Calculated properties

crystal; space group; functional; remark; E_mix (ref. Ti5Ru7 and Ta5Ru7, both P-3m1) [meV per atom]
Ta2Ti3Ru7; P3m1; PET-OMat-S (machine-learned potential); doubtful: the cell and its end members may not have kept one structure; -5.679